With rev-vdW-DF2, we obtain for adsorbed CH3NC(CH3)(O)NCH3 on Ru(10-11) (remark: this method missed its lab check) an energy of formation from CH4(g), NH3(g), H2O(g) and H2(g) of 2.50 eV.
With optB88-vdW//rev-vdW-DF2, we obtain for BHOC(CH3)(CHC(CH3)(O)) adsorbed on Rh(111) (remark: the same calculation in rev-vdW-DF2 missed its lab check) an energy of formation from BH3(g), H2O(g), CH4(g) and H2(g) of 1.61 eV.
With rev-vdW-DF2, we obtain for the MoO(acac)/Mo(111) adsorption system (acac: acetylacetonate) (remark: this method missed its lab check) a formation energy relative to Mo(s), CH4(g), H2O(g) and H2(g) of 0.97 eV.
With r2SCAN+rVV10//rev-vdW-DF2, we obtain for the cyclo[CH2CH2CHCHCH] surface species on platinum (111) (remark: the same calculation in rev-vdW-DF2 missed its lab check) a formation energy relative to CH4(g) and H2(g) of 3.71 eV.
With HISS, we obtain for N on O's site in amorphous In-Ga-Zn oxide (In:Ga:Zn = 1:2:1) (at an O site originally bonded to Ga at 1.88 Å, Ga at 1.93 Å, Ga at 1.98 Å, Fermi level at the conduction band minimum, against ½N2 and ½O2) (remark: a learned potential made the glass; not checked against measurements, and a related check on crystals missed; a single hole may be bound too weakly; one site in one model) a formation energy of the defect in the 0 charge state of 4.77 eV.
Calculations on Al(acac) adsorbed on Co(0001) (acac: acetylacetonate) with rev-vdW-DF2 (remark: this method missed its lab check) yield a formation energy relative to Al(s), CH4(g), H2O(g) and H2(g) of 2.40 eV.
With optB88-vdW//rev-vdW-DF2, we obtain for CH3CCHCCH2 adsorbed on Co/Si-terminated CoSi(100) (remark: the same calculation in rev-vdW-DF2 missed its lab check) a formation energy relative to CH4(g) and H2(g) of 4.57 eV.
With optB88-vdW//rev-vdW-DF2, we obtain for O* on Co/Si-terminated CoSi2(110) (remark: the same calculation in rev-vdW-DF2 missed its lab check) a formation energy relative to H2O(g) and H2(g) of -1.44 eV.
Calculations on adsorbed CH3CHCHC on Ir(211) with optB88-vdW//rev-vdW-DF2 (remark: the same calculation in rev-vdW-DF2 missed its lab check) yield a formation energy relative to CH4(g) and H2(g) of 2.56 eV.
With DD-PBE0, we obtain for fluorine substituting for oxygen in amorphous indium gallium zinc oxide (In:Ga:Zn = 2:1:3) (at an O site originally bonded to Ga at 1.84 Å, Zn at 2.00 Å, Ga at 2.15 Å, In at 2.18 Å, Fermi level at the conduction band minimum, against ½F2 and ½O2) (remark: a learned potential made the glass; not checked against measurements; one site in one model) a formation energy of the defect in the +1 charge state of -0.30 eV and a formation energy of the defect in the -1 charge state of 0.08 eV.
Calculations on SiC adsorbed on Al-terminated Al3Ti(110) with optB88-vdW//rev-vdW-DF2 (remark: the same calculation in rev-vdW-DF2 missed its lab check) yield an energy of formation from CH4(g), SiH4(g) and H2(g) of 1.27 eV.
Calculations on an interstitial N2 in amorphous InGaZnO_x (In:Ga:Zn = 2:3:1) (void-adjacent site where it sits as molecular N2 in charge state 0, neither N bonded to a metal, E_F at the CBM, relative to N2 gas) with HSE06 (remark: a learned potential made the glass; not checked against measurements; without dispersion; one site in one model) yield a formation energy of the defect in the 0 charge state of 1.50 eV.
With rev-vdW-DF2, we obtain for CCHCHCC adsorbed on Al/Rh-terminated RhAl(110) (remark: this method missed its lab check) a formation energy relative to CH4(g) and H2(g) of 7.43 eV.
Calculations on chlorine substituting for oxygen in amorphous indium gallium zinc oxide (In:Ga:Zn = 1:1:2) (on a fourfold O site with Zn (1.97, 2.07 Å) and In (2.13, 2.29 Å) neighbors in the pristine host, Fermi energy at the conduction band edge, with respect to ½Cl2 and ½O2) with r2SCAN (remark: a learned potential made the glass; not checked against measurements; one site in one model) yield a formation energy of the defect in the +1 charge state of 1.37 eV.
Calculations on CH3CH(CH2)NCHCHNCH(CH3)CH3 on Ni-terminated delta-Ni2Si(100) (axes b < a < c) with r2SCAN+rVV10//rev-vdW-DF2 (remark: the same calculation in rev-vdW-DF2 missed its lab check) yield an energy of formation from CH4(g), NH3(g) and H2(g) of 7.44 eV.
With HSE06, we obtain for N on O's site in amorphous In-Ga-Zn oxide (In:Ga:Zn = 1:4:1) (at an O site originally bonded to Ga at 1.91 Å, Zn at 1.92 Å, In at 2.44 Å, Fermi level at the conduction band minimum, against ½N2 and ½O2) (remark: a learned potential made the glass; not checked against measurements, and a related check on crystals missed; one site in one model) a formation energy of the defect in the +1 charge state of 5.40 eV and a formation energy of the defect in the -1 charge state of 3.27 eV.
With rev-vdW-DF2, we obtain for CCC adsorbate on TaSi2(10-12), Si-terminated (remark: this method missed its lab check; the surface itself rearranges) a formation energy relative to CH4(g) and H2(g) of 4.28 eV.
Calculations on N on O's site in amorphous InGaZnO4 of low density (5.53 g/cm³) (at an O site originally bonded to Ga at 1.81 Å, Ga at 1.90 Å, In at 2.14 Å, Fermi level at the conduction band minimum, against ½N2 and ½O2) with DD-PBE0 (remark: a learned potential made the glass; not checked against measurements, and a related check on crystals missed; a single hole may be bound too weakly; one site in one model) yield a formation energy of the defect in the 0 charge state of 4.64 eV.
With HISS, we obtain for N_O in amorphous Ga-Zn oxide (Ga:Zn = 1:5) (O site with d(O–Ga) = 1.80 Å and d(O–Zn) = 1.89, 1.98 Å in the defect-free cell, ε_F at CBM, μ = ½E(N2) and ½E(O2)) (remark: a learned potential made the glass; not checked against measurements, and a related check on crystals missed; a single hole may be bound too weakly; one site in one model) a formation energy of the defect in the 0 charge state of 4.54 eV.
With optB88-vdW//rev-vdW-DF2, we obtain for CH3C adsorbed on the Si/Ti-terminated Ti5Si3(0001) surface (remark: the same calculation in rev-vdW-DF2 missed its lab check; the program warned about an electronic state) a formation energy relative to CH4(g) and H2(g) of 0.71 eV.
With optB86b-vdW on r2SCAN geometries, we obtain for a neutral N vacancy defect in NNb (space group P-6m2) (remark: not checked against measurements) a formation energy with the chemical potential set by N2 of 4.63 eV.
With r2SCAN+rVV10//rev-vdW-DF2, we obtain for Al(CH3) adsorbate on Al3Ta(110), Al-terminated (remark: the same calculation in rev-vdW-DF2 missed its lab check) a formation energy referenced to solid Al and gas-phase CH4 and H2 of 0.68 eV.
Calculations on an interstitial H2 in amorphous InGaZnO_x (In:Ga:Zn = 2:1:2) (void-adjacent site average, E_F = E_CBM, vs. H2(g)) with HSE06 (relaxed in HSE06) (remark: a learned potential made the glass; not checked against measurements) yield an E_f(intact H2, q = 0) of 0.26 eV.
Calculations on V_O near the a-SiO2/a-InGaZnO4 interface, model 2 (a-SiO2 side, 2.9 Å from interface 1, site with 2 Si nearest neighbors, Fermi level at the valence band maximum of a-InGaZnO4, O2 molecule reference) with HSE06 (remark: one site in one model; includes a wider rearrangement of the stack; not converged with the cell's size; not checked against measurements) yield a formation energy, charge state +2 of -1.11 eV.